Calculated properties

1. Al<sub>2</sub>BaO<sub>8</sub>Ti<sub>2</sub> (space group P-3, trigonal), (10-11)-oriented surface, slab thickness = 12.3 Å: HSE06 IP 7.5 eV
2. chalcopyrite As<sub>2</sub>GeMg, Ta substitutional on Ge, 1 out of 8: PBE0 (remark: doubtful) calculated largest energy gap near the Fermi level 1.425 eV